Computed values

At the HSE06-D3(BJ)//r2SCAN+rVV10 level, Mo(C6H6)2 adsorbed on a full inhibitor layer of acetic acid (bound by AcOH + OH* → C2H3O2* + H2O; 3.4 per nm²) on amorphous SiO2 surface with an OH density of 4.1 nm⁻² (1.45 nm² periodic slab model) (remark: not checked against measurements; a structure isn't fully relaxed; one patch of a glass that a learned potential made; the slab has a lower form) shows a molecular adsorption energy (negative if bound) of -0.75 eV.
At the rev-vdW-DF2//r2SCAN+rVV10 level, tetrakis(dimethylamido)titanium adsorbed on a full inhibitor layer of acetic acid (bound by AcOH + NH2* → C2H3O2* + NH3; 4.3 per nm²) on amorphous Si3N4 with 4.3 NH2 and 4.3 NH per nm² (1.16 nm² cell) (remark: not checked against measurements; one patch of a glass that a learned potential made; the slab has a lower form) shows a molecular adsorption energy (negative if bound) of -0.73 eV.